{"formula": "monoclinic ZrO2", "sg": "P21/c", "case": "Ir on Zr's site, net spin 1 μB at charge -2 and 0 μB at charge -3", "xc": "HISS", "remark": "one charge is never the lowest (negative U); the host also self-traps holes; such values missed their lab check", "vertical emission energy for recombination of a valence band hole with the defect in charge state -3 [eV]": 3.80, "vertical valence-band-to-defect transition energy, initial charge -2 [eV]": 5.86}
{"formula": "amorphous indium gallium oxide with an atomic In:Ga ratio of 1:1", "case": "O atom (bonded to 2 In and 1 Ga; 2.66 Å from the defect) at an O vacancy with one H 2.5 Å away (charge -1; as H on metal; the missing O was bonded to 3 In; the metals nearest to the vacant site are In at 1.6 Å, In at 1.9 Å, In at 2.2 Å, Ga at 3.2 Å and In at 3.5 Å)", "xc": "r2SCAN", "remark": "not checked against measurements; a learned potential made the glass; metals trap two of the electrons, and in HSE06 such forms are almost never as stable as charge +1; without the cell's charged background, about 0.2 eV higher per unit of positive charge; with the core hole its sign may differ", "O 1s binding energy shift without final-state effects, relative to the O average in the defect-free film [eV]": -0.41, "O 1s BE shift (initial state only, same atom, defective minus pristine) [eV]": 0.05}
{"formula": "Os", "sg": "P63/mmc", "case": "free-standing 1.08 nm thick (0001) film, 5 atomic layers, with 7.7 O atoms/nm² adsorbed in an ordered layer on the top face, 300 K, current along [11-20]", "xc": "PBEsol + non-self-consistent spin-orbit coupling on rescaled r²SCAN geometries", "remark": "not checked against measurements", "width-normalised Sharvin conductance GSh/W [G₀/nm]": 14.0, "Sharvin conductance per unit area [×10¹⁵ S/m²]": 1.01, "Sharvin conductance per unit area relative to the bulk value": 0.893, "relative conductivity σ/σ_bulk (constant-τ approximation, same τ for both)": 0.591, "ballistic conductance ratio G/G_clean (same crystallographic direction)": 0.669}
{"formula": "a shorted capacitor of polar (Pca21) ZrO2 (001) between RuAl(110) electrodes", "case": "8 cation planes thick, CsCl-type RuAl strained to fit the film, abrupt single-domain model, polarization counted from cubic fluorite, polarized from bottom to top, with one O moved from the film's outermost layer into the electrode at the bottom interface, one per 80 Å², neutral cell", "xc": "r²SCAN+rVV10", "remark": "not checked against measurements", "relaxed O–Al nearest-neighbor distance of the moved O [angstrom]": 1.81}
{"formula": "bare MgO(100) surface", "case": "one impact of a neutral 25 eV H atom, incident along the normal, on a line that passes 1.09 Å from O at the top and 1.11 Å from Mg at the top, slab at 0 K, at the moment of the greatest force on the projectile", "xc": "RPBE on r²SCAN geometries", "remark": "not checked against measurements; one trajectory, not a mean", "potential energy relative to the slab at rest and the projectile at infinity [eV]": 16.83}
{"formula": "N on O's site near the interface of amorphous HfO2 on amorphous In2O3", "case": "0.6 Å into the amorphous In2O3 from interface 1", "xc": "HISS", "remark": "one site in one model; a metastable level in HSE06; the glass itself may hold the carrier; the same calculation in HSE06 missed its lab check", "0/-1 CTL referenced to the VBM of amorphous In₂O₃ [eV]": 2.79}
{"formula": "the gas-phase oxidative addition Mo(CH2CHCHCH2)2 + CH4 → MoH(CH2CHCHCH2)2(CH3)", "xc": "ωB97X-D3(BJ)", "distance in the product between the formerly bonded C and H atoms [angstrom]": 2.09, "product Mayer bond order for the broken carbon–hydrogen bond": 0.05, "length of the new molybdenum–carbon bond in the reaction product [angstrom]": 2.20, "Mo-C Mayer BO (bond formed, product)": 1.02, "length of the new molybdenum–hydrogen bond in the reaction product [angstrom]": 1.67, "Mo-H Mayer BO (bond formed, product)": 0.82}
{"formula": "H₃PO₄-assisted hydrolysis of the Si–Si bond in the silicon cluster model SiH(OH)₂-SiH₃ in aqueous solution", "case": "with 3 extra explicit water molecules and 1 M etchant, via an associative route other than the lowest route identified", "xc": "ωB97M-V/SMD//B3LYP-D4", "remark": "this method missed its lab check", "overall free-energy barrier ΔG‡ (25 °C, largest climb from the reactants or any earlier minimum) [kJ mol⁻¹]": 105.3}
{"formula": "InGaZnO₄ (amorphous)", "case": "one Ar atom, at one cell's bottleneck, in a ring of 1 Ga, 2 In, 2 Zn and 5 O atoms, centred 1.79 Å from the nearest atom of the undisturbed glass, closest contact Ar to In 2.54 Å", "xc": "r²SCAN+rVV10", "remark": "not checked against measurements; a learned potential made the glass; bonds of the glass change; one of the path's saddles is unconfirmed, so the barrier may be too low; a lower path may be missing", "gas permeation barrier, taken as the maximum insertion energy along the easiest path through the glass with respect to the free gas [eV]": 4.10, "diffusion energy barrier ΔE_diff (top of the easiest pathway through the glass, with the lowest-energy site as zero) [eV]": 2.86, "ZPVE contribution to the permeation energy barrier [eV]": 0.03}
{"formula": "Br transfer from adsorbed SiH₃Br to the Mo/Si-terminated tetragonal MoSi₂(110) surface to give SiH₃* and Br*", "xc": "RPBE//rev-vdW-DF2", "remark": "it probably has a faster way to split", "reaction barrier measured from the adsorbed reactant [eV]": 0.12, "saddle-point energy with respect to the gaseous reactant [eV]": -0.76}
{"formula": "cleavage of the Ga–O bond of [Ga(OH)₃-OSi(OH)₃]⁻ (a cluster model for gallium silicate) by OH⁻ in water", "case": "3 additional explicit water molecules, 1 M etchant, hydrolysis", "xc": "r²SCAN-D4/SMD//B3LYP-D4", "remark": "this method missed its lab check; the change with temperature is unreliable; continuum solvation is poor at so high a charge; the metal has fewer neighbors than in many solids, so may react far more easily than its film; the metal may hold too few waters; ωB97M-V's barriers on metals are below measured ones; forms with a further bridge, which can be much lower, were left out", "base-10 logarithm of the per-bond Eyring rate in s⁻¹ at 80 °C and an etchant concentration of 1 mol L⁻¹": 8.1}
{"formula": "ZnTe", "sg": "F-43m", "case": "interstitial H next to interstitial H, charge 0, nearly D2d symmetry, local vibrational mode: the 3rd highest of 4, mainly a rattling of the whole H2 molecule", "xc": "PBEsol at r²SCAN's lattice", "vibrational wavenumber in the harmonic approximation using a cell with 64 sites and a single k point [cm^-1]": 500}